With PBEsol+D3(BJ), we obtain for an ultrathin sheet of CdCl2 (space group P-4m2) (1 layer thick) a cleavage energy of 0.36 J/m2. Calculations on the (0001) facet of C40 VSi2 (film 8.4 angstroms in thickness) with DFT (PBEsol) yield a surface energy of 2.36 J/m2. Calculations on the (100) facet of alpha-CdSO4 (space group Pmn21) (film 9.9 angstroms in thickness) with MACE-MPA-0 (machine-learned potential) yield a surface energy of 0.37 J/m2. With DFT (PBE), we obtain for Sn2AgCo (space group Pmn21) a calculated band gap of 0.00 eV.